{"compound": "MgO", "space_group": "Fm-3m", "system": "interstitial Ni", "method": "r2SCAN with HSE06 band edges", "remark": "a lower state may be missing; less sure for a partly filled d or f shell; the host's gap may be too narrow", "trap level E_t − E_v (2+/+) [eV]": 2.06, "trap depth E_c − E_t (2+/+) [eV]": 4.48, "trap level E_t − E_v (+/0) [eV]": 4.04, "trap depth E_c − E_t (+/0) [eV]": 2.50}
{"compound": "zinc telluride (ZnTe)", "system": "Ni replacing Zn", "method": "G0W0@r2SCAN + r2SCAN+rVV10 relaxation energies", "remark": "spin-orbit coupling matters here, and is left out; less sure for a partly filled d or f shell; a charge may not be stable; not converged with the cell's size; not checked against measurements", "trap level E_t − E_v (−/2−) [eV]": 2.56}